First-principles data

Task: estimate the MACE-MPA-0+D3(BJ) (machine-learned potential) result for Ti2ZrSr3O9 [P-3m1, No. 164] (applied [11-20]–[0001] shear of +1.5%).
Answer: E(ε) − E(0) 0.981 meV atom⁻¹ and shearing stress 1.634 GPa

Task: estimate the GFN1-xTB (tight binding) result for In3Ga2P5 [I-4m2] (+2.4% uniaxial strain along [100]).
Answer: E(ε) − E(0) 3.562 meV atom⁻¹ and uniaxial tensile stress (negative in compression) 1.931 GPa

Task: estimate the EAM (force field) result for Al2CuCo [R3m, No. 160] (+3% (10-10) biaxial strain).
Answer: E(ε) − E(0) 10.01 meV atom⁻¹ and mean biaxial stress (tension positive) 3.552 GPa

Q: What does r²SCAN give for CsH2PO4 [P21/m] (-4.5% uniaxial strain along [001], other dimensions held)?
A: The E(ε) − E(0) is 4.534 meV atom⁻¹ and the uniaxial tensile stress (negative in compression) is -2.477 GPa.

Q: What does PET-MAD-S 1.6 (machine-learned potential) give for Zn3CdS3Se [Pm, No. 6] (+1.5% equibiaxial strain in (001), other strain components zero)?
A: The E(ε) − E(0) is 4.572 meV atom⁻¹ and the mean biaxial stress (tension positive) is 2.177 GPa.

Task: estimate the LDA result for Pb4S3Se [Cmmm, No. 65] (+3% equibiaxial strain in (001), other strain components zero).
Answer: E(ε) − E(0) 19.04 meV atom⁻¹ and mean biaxial stress (tension positive) 3.830 GPa

Task: estimate the PET-OMAD-S (machine-learned potential) result for WMoN2 [Pmm2] (-0.75% uniaxial strain along [100]).
Answer: E(ε) − E(0) 0.648 meV atom⁻¹ and uniaxial tensile stress (negative in compression) -2.819 GPa

Q: What does PBE+D3(BJ) give for Sn2TiS3Se3 [P3m1, No. 156] (-0.75% (0001) biaxial strain)?
A: The E(ε) − E(0) is 1.208 meV atom⁻¹ and the mean biaxial stress (tension positive) is -1.089 GPa.

Task: estimate the Stillinger-Weber (force field) result for a 2D form of MoW2S5Se (uniaxial ε = +0.5% along the shortest lattice translation).
Answer: E(ε) − E(0) 0.256 meV atom⁻¹ and σ_2D (uniaxial, tensile positive) 0.568 N/m

Task: estimate the PBE result for ZnMgO2 [R3m, No. 160] (+1.6% equibiaxial strain in (0001), other strain components zero).
Answer: E(ε) − E(0) 5.387 meV atom⁻¹ and mean biaxial stress (tension positive) 4.448 GPa

Task: estimate the rigid-ion Morse (force field) result for GeSi2O6 [C2, No. 5] (-4.5% equibiaxial strain in (001), other strain components zero).
Answer: E(ε) − E(0) 14.62 meV atom⁻¹ and mean biaxial stress (tension positive) -4.182 GPa

Task: estimate the PET-MAD-S 1.6 (machine-learned potential) result for TiZrHf2O8 [Pm, No. 6] (-0.8% (001) biaxial strain).
Answer: E(ε) − E(0) 1.122 meV atom⁻¹ and mean biaxial stress (tension positive) -2.022 GPa

Task: estimate the EAM (force field) result for B11 AgTi (uniaxial strain ε = +1.5% along [100]).
Answer: E(ε) − E(0) 0.977 meV atom⁻¹ and uniaxial tensile stress (negative in compression) 1.024 GPa

Q: What does PBE+D3(BJ) give for rock-salt BaTe [Fm-3m] (-4.5% uniaxial strain along [111])?
A: The E(ε) − E(0) is 7.319 meV atom⁻¹ and the uniaxial tensile stress (negative in compression) is -1.129 GPa.

Q: What does rigid-ion Morse (force field) give for Zn3Mg2O5 [R3m, No. 160] (-3% (10-10) biaxial strain)?
A: The E(ε) − E(0) is 10.97 meV atom⁻¹ and the mean biaxial stress (tension positive) is -4.868 GPa.

Task: estimate the PET-OMat-S (machine-learned potential) result for VTiO4 [Pc, No. 7] (-2.25% [010] uniaxial strain, lateral dimensions fixed).
Answer: E(ε) − E(0) 3.967 meV atom⁻¹ and uniaxial tensile stress (negative in compression) -5.799 GPa

Task: estimate the r2SCAN+rVV10 result for HfSSe [P21/m] (-0.8% uniaxial strain along [001]).
Answer: E(ε) − E(0) 0.655 meV atom⁻¹ and uniaxial tensile stress (negative in compression) -1.039 GPa

Q: What does MACE-MPA-0+D3(BJ) (machine-learned potential) give for MoWSe4 [P-3m1, No. 164] (uniaxial strain ε = -0.5% along [11-20])?
A: The E(ε) − E(0) is 0.292 meV atom⁻¹ and the uniaxial tensile stress (negative in compression) is -0.922 GPa.

Q: What does PBE give for CuCo5 [P-3m1, No. 164] (+1.6% equibiaxial strain in (0001), other strain components zero) (remark: doubtful)?
A: The E(ε) − E(0) is 8.157 meV atom⁻¹.

Task: estimate the PET-OMat-S+D3(BJ) (machine-learned potential) result for W4SSe6Te [Cm, No. 8] (-2.25% equibiaxial strain in (100), other strain components zero).
Answer: E(ε) − E(0) 14.98 meV atom⁻¹ and mean biaxial stress (tension positive) -5.527 GPa

Task: estimate the PBE+D3(BJ) result for MgSnO2 [Imma] (+0.5% uniaxial strain along [010]).
Answer: E(ε) − E(0) 0.260 meV atom⁻¹ and uniaxial tensile stress (negative in compression) 1.039 GPa

Task: estimate the LAK result for InLiO2 [R-3m, No. 166] (uniaxial strain ε = -1.5% along [0001]).
Answer: E(ε) − E(0) 1.013 meV atom⁻¹ and uniaxial tensile stress (negative in compression) -1.836 GPa

Q: What does PBE give for AlInAsSb [Pmm2, No. 25] (+2.4% (001) biaxial strain)?
A: The E(ε) − E(0) is 7.142 meV atom⁻¹ and the mean biaxial stress (tension positive) is 1.668 GPa.

Q: What does SevenNet-0 (machine-learned potential) give for HgCd4Mg3Se8 [Pm, No. 6] (+2% (010) biaxial strain)?
A: The E(ε) − E(0) is 4.635 meV atom⁻¹ and the mean biaxial stress (tension positive) is 1.300 GPa.

Q: What does SevenNet-l3i5 (machine-learned potential) give for Nb2Ta2TiN5 [C2/m, No. 12] (-0.5% (001) biaxial strain)?
A: The E(ε) − E(0) is 0.737 meV atom⁻¹ and the mean biaxial stress (tension positive) is -2.232 GPa.

Q: What does PBEsol give for SnMg14Sb [Amm2, No. 38] (+2.4% (001) biaxial strain) (remark: doubtful)?
A: The E(ε) − E(0) is 5.822 meV atom⁻¹.

Q: What does PBE give for TiHfPb2O6 [Pmm2, No. 25] (-1.6% (001) biaxial strain)?
A: The E(ε) − E(0) is 3.061 meV atom⁻¹ and the mean biaxial stress (tension positive) is -1.919 GPa.

Q: What does SevenNet-l3i5+D3(BJ) (machine-learned potential) give for alpha-quartz SiO2 (uniaxial strain ε = -1.2% along [0001])?
A: The E(ε) − E(0) is 0.579 meV atom⁻¹ and the uniaxial tensile stress (negative in compression) is -1.209 GPa.

Task: estimate the PET-OMat-S (machine-learned potential) result for SnGeSi4O12 [C2, No. 5] (+2% (001) biaxial strain).
Answer: E(ε) − E(0) 3.276 meV atom⁻¹ and mean biaxial stress (tension positive) 1.799 GPa

Task: estimate the SevenNet-l3i5 (machine-learned potential) result for IrLaKO4 [I4mm, No. 107] (+1.5% equibiaxial strain in (110), other strain components zero).
Answer: E(ε) − E(0) 5.499 meV atom⁻¹ and mean biaxial stress (tension positive) 3.969 GPa

Q: What does MACE-MPA-0 (machine-learned potential) give for Al4P2BiSb [Pmm2, No. 25] (uniaxial strain ε = -1.2% along [010])?
A: The E(ε) − E(0) is 0.771 meV atom⁻¹ and the uniaxial tensile stress (negative in compression) is -0.806 GPa.

Q: What does SevenNet-l3i5+D3(BJ) (machine-learned potential) give for GaSc4YN6 [P4mm, No. 99] (uniaxial strain ε = -2% along [001])?
A: The E(ε) − E(0) is 3.498 meV atom⁻¹ and the uniaxial tensile stress (negative in compression) is -5.377 GPa.